Simulation summary

NbVAg₈ [Cmmm, no. 65] by LDA (remark: doubtful: it includes the strain energy of another functional's geometry) => energy of formation 0.16 eV/atom
Zn₂SSe [Cm, no. 8] by r2SCAN => energy of formation -0.91 eV/atom
In₈NP₇ [P4̄m2, no. 115] by PET-OMat-S (machine-learned potential) => energy of formation -0.16 eV/atom
Li₂Cd₂PSb [R3m, no. 160] by LDA => energy of formation -0.41 eV/atom
IrRh₂Al₃ [Cmmm, no. 65] by LDA (remark: doubtful: it includes the strain energy of another functional's geometry) => energy of formation -1.05 eV/atom
tetraarsenic triselenide (As₄Se₃) [Pnma, no. 62] by HSE06+D3(BJ) => energy of formation -0.03 eV/atom
potassium hexafluororuthenate(V) (KRuF₆) [R3̄, no. 148] by MS2 (remark: doubtful: it includes the strain energy of another functional's geometry) => energy of formation -2.08 eV/atom
CsIrS₂ [P6₃/mmc, no. 194] by LDA => energy of formation -0.87 eV/atom
Mg2ScPb [P4/mmm] by PBEsol => energy of formation -0.29 eV/atom
Pd₅AlGe [P4/mmm, no. 123] by vdW-DF3-opt2 (remark: doubtful: it includes the strain energy of another functional's geometry) => energy of formation -0.57 eV/atom
Au2Ag2In3Sn5 [Fmm2] by r2SCAN => energy of formation -0.05 eV/atom
CaLu₂Au₃ [P4/mmm, no. 123] by PBEsol => energy of formation -0.83 eV/atom
YScNb2Ge2 [P4mm] by BEEF-vdW => energy of formation -0.61 eV/atom
Ga3B2NAs4 [R3m] by MACE-MPA-0 (machine-learned potential) => energy of formation 0.05 eV/atom
TeSe3O8 [Ama2] by MACE-MPA-0+D3(BJ) (machine-learned potential) => energy of formation -1.00 eV/atom
WVIr₂ [P4/mmm, no. 123] by SCAN => energy of formation -0.53 eV/atom
ZrAuIn [F-43m] by RPA@r2SCAN => energy of formation -0.51 eV/atom
Pd₄GeSi [P4mm, no. 99] by PBEsol => energy of formation -0.61 eV/atom
CsGeSeS2 [P1] by r2SCAN => energy of formation -0.78 eV/atom
Ti₄C₃Si [Pmm2, no. 25] by PBEsol => energy of formation -0.31 eV/atom
Cd₂MnCl₆ [P3̄1m, no. 162] by MS2 (remark: doubtful: it includes the strain energy of another functional's geometry) => energy of formation -1.18 eV/atom
YAgTe₂ [P3m1, no. 156] by PET-MAD-S 1.6+D3(BJ) (machine-learned potential) => energy of formation -1.08 eV/atom
Sc6InAlN8 [R3m] by rev-vdW-DF2 (remark: doubtful: it includes the strain energy of another functional's geometry) => energy of formation -1.71 eV/atom
LaPdGaN [P4/nmm, no. 129] by PET-OMAD-S (machine-learned potential) => energy of formation -0.96 eV/atom
FrCdCl₃ [Pm3̄m, no. 221] by PET-MAD-S 1.6 (machine-learned potential) => energy of formation -1.81 eV/atom
Hf3ZrCN3 [Pm-3m] by MACE-MPA-0 (machine-learned potential) => energy of formation -1.66 eV/atom
Ca₃CuAl₃Si₂ [P6̄2m, no. 189] by SCAN => energy of formation -0.45 eV/atom
FrLuS₂ [P6₃/mmc, no. 194] by optB86b-vdW (remark: doubtful: it includes the strain energy of another functional's geometry) => energy of formation -1.94 eV/atom
Y3Sb2Se [P-3m1] by TM => energy of formation -1.45 eV/atom
lithium thiophosphate (Li₃PS₄) [I4̄2m, no. 121] by RPA@r2SCAN => energy of formation -1.16 eV/atom
MgTaN₂ [R3̄m, no. 166] by r2SCAN => energy of formation -1.27 eV/atom
NaErPoTe [R3̄m, no. 166] by PBEsol (remark: not the ground state) => energy of formation -1.10 eV/atom